post-reaction complex for the gas-phase ligand metathesis VCl4 + AlH(CH3)2 → VHCl3 + Al(CH3)2Cl, in the doublet electronic state / ωB97X-D3(BJ) / Al-Cl bond distance (bond that forms during the reaction): 2.29 angstrom / Mayer bond order for the aluminum–chlorine bond established in the course of the reaction: 0.60